Simulation summary

Q: What does r2SCAN with semicore states give for an O atom (bonded to 1 In and 2 Ga at 1.86 to 2.24 Å) in amorphous InGaZnO4 of low density (5.24 g/cm³) (defect-free, quenched sample 2) (remark: such values missed their lab check; a learned potential made the glass)?
A: The nuclear quadrupole coupling constant C_Q of ¹⁷O is 4.04 MHz.

Task: estimate the HSE06 (partly with r2SCAN force constants) + T-matrix and Boltzmann transport result for interstitial magnesium in InP (indium(III) phosphide) (1×10²⁰ cm⁻³ of defects in the +2 charge state, neglecting phonon-carrier scattering) (remark: the same calculation in r2SCAN missed its lab check on dopants that give free carriers; the defect's scattering is probably a little low).
Answer: average phonon-defect relaxation rate 1/τ at 0.5 THz, force-constant change only 0.012 ns⁻¹, average phonon-defect relaxation rate 1/τ at 1 THz, force-constant change only 0.42 ns⁻¹, average phonon-defect relaxation rate 1/τ at 1.5 THz, force-constant change only 7.2 ns⁻¹, average phonon-defect relaxation rate 1/τ at 2 THz, force-constant change only 52 ns⁻¹ and average phonon-defect relaxation rate 1/τ at 3 THz, force-constant change only 74 ns⁻¹

Task: estimate the harmonic transition-state theory on RPBE//rev-vdW-DF2 result for CH3CH2CH* → CH3CH2C* + H* on Pt(111) (remark: the saddle has no imaginary mode on a rigid slab; the saddle is mainly another motion than the bond's breaking).
Answer: log10 of the forward rate constant in s⁻¹ at 200 °C 10.1, log10 of the forward rate constant in s⁻¹ at 300 °C 10.5, log10 of the forward rate constant in s⁻¹ at 400 °C 10.8 and 300 °C reverse rate constant per site at unit coverages, log10(k/s⁻¹) 2.8

Q: What does RPBE ΔSCF on r2SCAN+rVV10 geometries give for a C atom (bonded to 2 H and 2 C; one of 2 alike) of intact adsorbed BuNH2 on p(2×1)-O/Mo(110) (0.5 ML, threefold hollow) (adsorbed at an areal density of 0.89/nm²) (remark: its lab check passed, but had no case like this; the hole is probably overscreened in this small cell)?
A: The C 1s core-level binding energy relative to EF (calibrated against one experimental peak) is 285.22 eV.

Q: What does r2SCAN+rVV10//rev-vdW-DF2 give for the reaction Ru(EtCp)(dmpd)(g) + 38 O3(g) → Ru(s) + 14 CO2(g) + 38 O2(g) + 10 H2O(g) (dmpd: 2,4-dimethylpentadienyl) (remark: this method missed its lab check, putting depositions too far uphill)?
A: The electronic energy change of the reaction, ΔE is -146.22 eV, the ΔrG at 200 °C, pi = 1 bar for every gas is -161.57 eV, the ΔrG at 300 °C, pi = 1 bar for every gas is -164.90 eV and the ΔrG at 400 °C, pi = 1 bar for every gas is -168.15 eV.

Task: estimate the r2SCAN on HSE06 geometries result for carbon incorporated on the nitrogen sublattice in AlN (aluminum nitride) (charge +2, spin 1/2, about Cs symmetry, nucleus: Al with 4 N at 1.86 to 2.01 Å, 3.02 Å from the atom with the most spin, mean of 2 alike) (remark: this charge is never the stable one; the ground state is unsure; the isotropic part lacks core polarization).
Answer: isotropic hyperfine parameter a for ²⁷Al 25.6 MHz and ²⁷Al dipolar hyperfine coupling b (A∥ = a_iso + 2b) 3.15 MHz

Task: estimate the ωB97M-V//ωB97X-D3(BJ) result for the gas-phase dissociation C2HF3 → CHF=CF + F (parent molecule: trifluoroethylene) (remark: not checked against measurements).
Answer: bond cleavage energy at 0 K 5.54 eV

Q: What does transition-state theory on HSE06-D3(BJ)//r2SCAN+rVV10 give for the reaction Mo(cht)(CO)3 → Mo(cht)(CO)2* + CO (Mo(cht)(CO)3 = tricarbonyl(cycloheptatriene)molybdenum) at a full inhibitor layer of bis(dimethylamino)dimethylsilane (bound by SiMe2(NMe2)2 + H* → SiC4H12N* + C2H7N; 2.1 per nm²) on OH-terminated amorphous SiO2 (4.1 OH nm⁻²) (1.45 nm² supercell, gas pressure 10 Pa) (remark: not checked against measurements; an unconfirmed saddle; one patch of a glass that a learned potential made; other bonds change too; the slab has a lower form; with estimated vibrations)?
A: The log10 of the first-order rate constant for reaction of the adsorbed species, in s⁻¹, at 250 °C is -10.2.

Task: estimate the r2SCAN+rVV10 result for HfCl4 adsorbed on a full inhibitor layer of acetic acid (bound by AcOH + OH* → C2H3O2* + H2O; 3.4 per nm²), less one molecule per cell, on amorphous WO3 with 4.1 OH per nm² (a model of tungsten's native oxide) (1.46 nm² cell) (remark: not checked against measurements; a structure isn't fully relaxed; one patch of a glass that a learned potential made).
Answer: molecular E_ads, negative for exothermic adsorption -1.51 eV

Q: What does r2SCAN+rVV10 give for the tetragonal polymorph of Hf0.5Zr0.5O2 (P42/nmc) with germanium replacing 6.25% of the host cations (Hf15Zr15Ge2O64 SQS supercell, one configuration, matched to the polar phase's (001) plane at 0% biaxial strain, own lowest-energy orientation) (remark: the tetragonal cell is distorted, and is tetragonal only on average)?
A: The effective number of nearest neighbors of O is 3.0 and the average bond length lav of O is 2.092 angstrom.

Task: estimate the DFT-PBEsol result for O on N's site in a stack of orthorhombic Hf0.5Zr0.5O2 between TiN(111) electrodes with 5.6 more O per nm² (1.1 angstrom beneath interface no. 1 within the electrode, bonding partners 6 Ti, 6.3×10¹³ per square centimetre) (remark: one site in one model).
Answer: net atomic charge of O from Bader analysis -1.41 e

Task: estimate the rev-vdW-DF2//r2SCAN+rVV10 result for AlMe2Cl adsorbed on bare β-Si3N4(10-10) (coverage 0.76 per nm², reacted: split into AlCH3 (on N), CH3 (on Si) and Cl (on Si), 1 Al-C and 1 Al-Cl bonds opened) (remark: not checked against measurements; counts from the monomer, though the vapour can be largely dimers).
Answer: adsorption energy with surface reaction, referenced to the gas-phase molecule (exothermic negative) -7.01 eV

Q: What does ωB97M-V/C-PCM//B3LYP-D4 give for the reaction in which OH⁻, accompanied by N(CH3)4⁺, splits the Si–N bond of the silicon nitride model fragment Si(NHSiH3)2F-NHSiH3 in an aqueous medium (associative reaction path, 1 M etchant as a preformed complex, 3 added explicit waters) (remark: this method missed its lab check; ωB97M-V's Si-N barriers are far below those from measured etch rates)?
A: The Gibbs free energy of activation ΔG‡ at 25 °C for the greatest climb from the reactants or any previously reached minimum is 56.2 kJ mol⁻¹ and the log10 of the Eyring rate constant per bond (s⁻¹) at 25 °C and 1 M preassociated etchant is 2.9.

Q: What does ωB97M-V/SMD//B3LYP-D4 give for the intermediate in the aqueous cleavage of the Si-O bond of Si(OH)-O at a corner of the cube Si8O12, whose other corners bear H (a cluster model of SiO2) by OH⁻ (3 further explicit waters, etchant at 1 mol/L, associative path; at this point: adduct)?
A: The Wiberg bond order between the central Si and the leaving O is 0.54, the partial charge on the central Si from IAO population analysis is 1.87 e and the IAO-derived partial atomic charge on the O being displaced is -1.01 e.

Q: What does rev-vdW-DF2 with spin-orbit coupling give for a rhombohedral-stacked MoSe2 bilayer in the AbA BcB configuration (biaxial strain of +4%, stacking sequence read from the bottom up, capital letters denote anions) (remark: not checked against measurements)?
A: The valence-band maximum (VBM) at Γ vs. vacuum above the slab is -5.164 eV, the fraction of the VBM probability density in layer 1 from the bottom is 46 %, the fraction of the VBM probability density in layer 2 from the bottom is 55 %, the conduction band edge at K with respect to the vacuum level above the slab is -4.638 eV, the CBM weight on layer 1 from the bottom is 100 % and the CBM weight on layer 2 from the bottom is 0.00 %.

Task: estimate the PBEsol ΔSCF on r2SCAN+rVV10 geometries result for a C atom (bonded to 3 H and Ga, and to Al of the surface) of intact adsorbed GaMe3 on bare (0001) surface of α-Al2O3 (adsorbed at an areal density of 0.73/nm²) (remark: its lab check passed, but had no case like this; at best metastable, as a reacted form is lower).
Answer: C 1s core-level binding energy (CLBE, from the surface's pre-adsorption vacuum level, aligned to one measured peak) 289.67 eV

Q: What does DD-r2SCAN + one-dimensional multiphonon theory with HSE06 coupling give for interstitial iridium in baddeleyite-type hafnia (total spin moment of 0 μB in the +3 charge state and 1 μB in the +2 charge state) (remark: a lower electronic state was found; the host also self-traps holes; from an extrapolated curve; the repulsion is overstated; such values missed their lab check badly, and real capture can be far faster)?
A: The σp(T = 300 K) for direct multiphonon capture of a hole at a defect of charge +2 is 1.7e-19 cm².

Q: What does r2SCAN+rVV10 give for a Pca2_1 ZrO2 (011) slab in vacuum (8 cation layers) (polar along c, each face carrying 2 H2O per 38 Å² surface cell) (remark: not checked against measurements; it may have no barrier to the lower form; sensitive to the arrangement of H; only metastable)?
A: The ΔE_vac (P+ surface minus P− surface) is -2.05 eV.

Q: What does scalar-relativistic PBE0 give for a system of two uncharged Na atoms in free space (zero of energy at infinitely separated atoms, lowest electronic state obtained) (remark: not checked against measurements)?
A: The two-body interaction energy at 1.4 Å separation is 5.810 eV, the two-body interaction energy at 1.5 Å separation is 3.976 eV, the two-body interaction energy at 1.6 Å separation is 2.774 eV, the two-body interaction energy at 1.8 Å separation is 1.357 eV, the two-body interaction energy at 2 Å separation is 0.558 eV and the two-body interaction energy at 2.2 Å separation is 0.045 eV.

Q: What does RPBE ΔSCF on r2SCAN+rVV10 geometries give for an N atom (bonded to 2 C and Hf) of intact adsorbed Hf(NMe2)4 on bare W(110) slab (adsorbed at an areal density of 0.88/nm²) (remark: its lab check passed, but had no case like this; at best metastable, as a reacted form is lower; the hole is probably overscreened in this small cell; a charge-transfer final state, so the main line may lie higher)?
A: The N 1s core-level binding energy relative to EF (calibrated against one experimental peak) is 398.22 eV.

Q: What does DFT-PBEsol give for an ordered alloy with Mg on 1 of 16 Si sites in Si (silicon) [Fd-3m] (charge-neutral Si15Mg cell with F-43m symmetry, under [111] uniaxial tensile stress, remaining stresses zero) (remark: not checked against measurements; the structure may change to another form before the highest stress; earlier instabilities weren't tested)?
A: The theoretical tensile strength, taken at the first true-stress peak is 14.5 GPa, the nominal tensile strain at the stress maximum is 17.2 % and the solute-induced relative change in the host's ideal strength in tension is -28.2 %.

Q: What does RPBE//rev-vdW-DF2 give for CH3C(a) → CH3(a) + C(a) on the iridium (211) surface?
A: The Ea from the adsorbed reactant is 1.59 eV.

Task: estimate the ωB97M-V/SMD//B3LYP-D4 result for the intermediate in the aqueous oxidation of the Si-Sn bond of SiF3-SnH3 (a cluster model of SiGeSn) by peracetic acid (3 further explicit waters, etchant at 1 mol/L, multistep oxidation; at this point: adduct).
Answer: Wiberg bond order between the central Si and the leaving Sn 0.83, partial charge on the central Si from IAO population analysis 1.62 e, IAO-derived partial atomic charge on the Sn being displaced 0.40 e and WBI of the newly formed Si–O bond 0.52

Q: What does PBE0-D4//rev-vdW-DF2 give for gaseous GaC5Cl2H11O2 in the saturated vapor over solid Ga2(mmp)2Cl4 (P21/c molecular crystal with 2 formula units in the primitive unit cell) (remark: the same calculation in rev-vdW-DF2 missed its lab check on differences between like compounds; melting and decomposition are ignored; this method overstates metal-organics' vapor pressures, on average over tenfold)?
A: The mole fraction at the temperature giving a vapor pressure of 1 Torr is 0.0010.

Task: estimate the optB88-vdW//rev-vdW-DF2 result for the dissociation of adsorbed CH3CH(CH2)CH3 into adsorbed CH3CH(CH2)CH2 and H on the Al/Ir-terminated IrAl(110) surface (remark: not checked against measurements).
Answer: reaction energy E_rxn, non-interacting separate adsorbates -0.18 eV

Q: What does a collision-limit estimate on r2SCAN-D4//PBE0-D3(BJ) give for the gas-phase reaction [GaH2(SH)]2 → 2 GaH2(SH) (remark: not checked against measurements)?
A: The upper-limit estimate of log10(k∞ / s⁻¹) at T = 200 °C is 4.8, the upper-limit estimate of log10(k∞ / s⁻¹) at T = 300 °C is 7.2 and the upper-limit estimate of log10(k∞ / s⁻¹) at T = 400 °C is 8.9.

Task: estimate the transition-state theory on ωB97M-V//r2SCAN+rVV10 with a CCSD(T) cluster correction result for the reaction C2H2(g) → C2H2* (addition to dangling bonds; one C atom bonds to each site) at the two atoms of one dimer (bare Ge and bare Ge) on otherwise chlorine-terminated Si(001) 2x1 surface (surface cell area 2.36 nm²) (remark: r2SCAN+rVV10 missed its lab check on barriers).
Answer: log10 of the rate coefficient in s⁻¹ for crossing the barrier out of the adsorbed state at 800 °C 10.6 and log10 of the rate coefficient in s⁻¹ for crossing the barrier out of the adsorbed state at 1000 °C 10.9

Q: What does r2SCAN+rVV10 give for a surface Ti atom (bonded to H and 8 Si, and to C and Ga of the adsorbate; 0.1 Å above the adsorbate-free surface's top heavy atom) beside intact adsorbed GaMe3 on bare (001) surface of C54-TiSi2 (adsorbed at an areal density of 0.64/nm²) (remark: the thin slab distorts; the surface is metastable, as it has a lower form; at best metastable, as a reacted form is lower)?
A: The length of the Ti–H bond is 2.11 angstrom, the minimum Ti–Si bond length is 2.62 angstrom, the largest bonded Ti–Si distance is 2.87 angstrom, the r(Ti_surf–C_ads) is 2.62 angstrom and the r(Ti_surf–Ga_ads) is 3.10 angstrom.

Q: What does B2GP-PLYP-D3(BJ)//ωB97X-D3(BJ) give for gaseous FeH2(CO)2 (name: dicarbonyldihydridoiron) (remark: not checked against measurements; spin-contaminated)?
A: The EA_v is 1.45 eV and the anion vertical detachment energy is 2.04 eV.

Task: estimate the r2SCAN+rVV10 result for perovskite-type BiAlO3 (fully relaxed, R3c, pseudocubic setting, a ≤ b ≤ c) (remark: not checked against measurements).
Answer: average polar shift of Al in the a direction 0.087 angstrom, average polar shift of Al in the b direction 0.087 angstrom and average polar shift of Al in the c direction 0.087 angstrom

Q: What does scalar-relativistic LDA give for the Ne + Hg system (two neutral atoms in free space) (zero of energy at infinitely separated atoms, lowest electronic state obtained) (remark: not checked against measurements)?
A: The two-body interaction energy at 0.25 Å separation is 7679.2 eV, the two-body interaction energy at 0.3 Å separation is 4926.5 eV, the two-body interaction energy at 0.35 Å separation is 3316.5 eV, the two-body interaction energy at 0.4 Å separation is 2323.0 eV, the two-body interaction energy at 0.45 Å separation is 1669.7 eV and the two-body interaction energy at 0.5 Å separation is 1219.7 eV.

Q: What does PBE0-D3(BJ)//ωB97X-D3(BJ) give for RhCl3 + Zn(C2H5)2 → Rh(C2H5)Cl2 + Zn(C2H5)Cl (gas-phase ligand exchange) (remark: not checked against measurements; a ground state's spin is unsure)?
A: The activation enthalpy at 298 K relative to the separated reactants on the singlet surface is -37.1 kJ mol⁻¹.